Simulation summary

Task: estimate the TASK result for a silicon vacancy near the interface of SiO₂ with the (001) surface of relaxed Si₀.₅Ge₀.₅ (0.8 Å into the Si0.5Ge0.5 from interface 2, at a site bonded to 1 Ge + 2 O + 1 Si) (remark: one site in one model; shallow levels aren't counted; the defect moves or rebonds away from this site).
Answer: stable charge with the Fermi level at the VBM of Si0.5Ge0.5 0.00 e and stable charge with the Fermi level at the CBM of Si0.5Ge0.5 -2 e